Calculated properties

Calculations on Ni on Zr's site in Pb2ZrTiO6 [R3m] (in the growth that favours it most, with chemical potentials relative to the elements of -1.31 eV for Ni and -9.04 eV for Zr) with r2SCAN with HSE06 band edges (remark: not checked against measurements) yield a defect formation energy of the +2 charge state for EF at the valence band edge of 0.61 eV, a defect formation energy of the +1 charge state for EF at the valence band edge of 1.30 eV, a defect formation energy of the 0 charge state for EF at the valence band edge of 1.16 eV, a defect formation energy of the -1 charge state for EF at the valence band edge of 2.24 eV, a defect formation energy of the -2 charge state for EF at the valence band edge of 3.21 eV and a defect formation energy of the -4 charge state for EF at the valence band edge of 9.81 eV.
With r2SCAN with HSE06 band edges, we obtain for tungsten substituting for gallium in luzonite-type Ga3AlAs4 (alloy with ordered site occupancies, growth conditions best suited to forming the defect, μ_W − μ_W(elemental) = 0 eV, μ_Ga − μ_Ga(elemental) = -0.75 eV) (remark: not checked against measurements) a defect formation energy of the +3 charge state for EF at the valence band edge of 2.72 eV, a defect formation energy of the +1 charge state for EF at the valence band edge of 1.89 eV, a defect formation energy of the 0 charge state for EF at the valence band edge of 2.87 eV, a defect formation energy of the -1 charge state for EF at the valence band edge of 4.38 eV and an E_form (EF at midgap) of 2.72 eV.
With r2SCAN+rVV10 with HSE06 band edges, we obtain for niobium substituting for antimony in monoclinic Bi1 Sb1 Te3 [P2/m, no. 10] (alloy with ordered site occupancies, growth conditions best suited to forming the defect, μ_Nb − μ_Nb(elemental) = -1.37 eV, μ_Sb − μ_Sb(elemental) = -0.12 eV) (remark: an unsure finite-size correction; not checked against measurements) a defect formation energy of the +2 charge state for EF at the valence band edge of 0.63 eV, a defect formation energy of the +1 charge state for EF at the valence band edge of 0.83 eV, a defect formation energy of the 0 charge state for EF at the valence band edge of 1.15 eV, a defect formation energy of the -1 charge state for EF at the valence band edge of 1.67 eV and an E_form (EF at midgap) of 1.13 eV.
With HSE06, we obtain for nitrogen substituting for oxygen in monoclinic O3 W1 [P21/c, no. 14] (at the 4e position coordinated by 2 W atoms, mean bond length 1.97 Å, using elemental reservoirs) (remark: an unsure finite-size correction; not checked against measurements) a defect formation energy of the +7 charge state for EF at the valence band edge of -5.53 eV.
Calculations on erbium substituting for bismuth in ferroelectric SrBi2Ta2O9 (for atomic reservoirs at Δμ(Er) = 0 eV and Δμ(Bi) = 0 eV, zero being the pure element) with r2SCAN with HSE06 band edges (remark: the guest's 4f shell is frozen; not checked against measurements) yield a defect formation energy of the +4 charge state for EF at the valence band edge of -9.08 eV, a defect formation energy of the +3 charge state for EF at the valence band edge of -8.09 eV, a defect formation energy of the +2 charge state for EF at the valence band edge of -7.28 eV, a defect formation energy of the 0 charge state for EF at the valence band edge of -5.76 eV and an E_form (EF at midgap) of -5.76 eV.
Calculations on interstitial arsenic in cubic S3 Se1 Zn4 [P-43m, no. 215] (ordered compound, μi set to the pure elements) with HSE06 (remark: a lower state may be missing; the guest may have taken a host atom's site; not checked against measurements) yield a defect formation energy of the +3 charge state for EF at the valence band edge of 1.25 eV.
With r2SCAN with HSE06 band edges, we obtain for boron substituting for niobium in B-Nb2O5 [C2/c, no. 15] (best-case growth conditions for incorporation, μ_B = -5.01 eV and μ_Nb = -7.36 eV with the elemental standard states as zero) (remark: not checked against measurements) a defect formation energy of the +3 charge state for EF at the valence band edge of -0.67 eV, a defect formation energy of the +2 charge state for EF at the valence band edge of 0.34 eV, a defect formation energy of the +1 charge state for EF at the valence band edge of 2.07 eV, a defect formation energy of the 0 charge state for EF at the valence band edge of 4.13 eV, a defect formation energy of the -2 charge state for EF at the valence band edge of 7.16 eV and an E_form (EF at midgap) of 3.10 eV.
With r2SCAN with HSE06 band edges, we obtain for molybdenum substituting for aluminum in cubic Al1 As8 Ga7 [F-43m, no. 216] (alloy with ordered site occupancies, growth conditions best suited to forming the defect, μ_Mo − μ_Mo(elemental) = -0.36 eV, μ_Al − μ_Al(elemental) = -0.99 eV) (remark: not checked against measurements) a defect formation energy of the +3 charge state for EF at the valence band edge of 2.53 eV, a defect formation energy of the +1 charge state for EF at the valence band edge of 1.55 eV, a defect formation energy of the 0 charge state for EF at the valence band edge of 2.57 eV, a defect formation energy of the -1 charge state for EF at the valence band edge of 3.66 eV and an E_form (EF at midgap) of 2.29 eV.